compound; space group; system; theory; remark; work function [eV]; observed
Mg2Sn5; P4/mbm; (101) facet, 7.7-Å-thick slab; r2SCAN meta-GGA; -; 3.94; -
Ag3Cu4; Cm; (010) facet, 6.9-Å-thick slab; r2SCAN meta-GGA; -; 4.18; -
Ni2Se3; R-3c; (10-11) facet, 5.0-Å-thick slab; HSE06 hybrid DFT; -; 5.40; -
HfCu2In; -; (110)-cut slab, about 9 Å thick, with gold in place of the outermost copper; HSE06 hybrid DFT; -; 4.81; -
MnBSi; P21/m; (010) surface, 7.1 Å film; DFT (PBEsol); -; 4.67; -
D0a MoNi3; -; (001) facet, 4.4-Å-thick slab; HSE06 hybrid DFT; -; 4.88; -
cobalt (Co); P6/mmm; (0001) facet, 11.2-Å-thick slab; optPBE-vdW; -; 5.00; Co (P63/mmc): work function = 5.2 eV (single crystal, (0001) face, angle-resolved photoemission)
BaFeSi3; I4mm; (100) surface, 6.4 Å film; DFT (PBEsol); -; 3.33; -
Mg4IrPdIn2; P-6m2; (11-20) surface, 4.6 Å film; DFT (PBEsol); -; 3.77; -
LaAg2Zn; R-3m; (10-10) facet, 7.9-Å-thick slab; DFT (PBEsol); -; 3.41; -
CaPtGe; P-62m; (10-10) surface, 18.2 Å film; rev-vdW-DF2; -; 3.02; -
NiTeS; -; free-standing 2D crystal; r2SCAN meta-GGA; doubtful; 4.46; -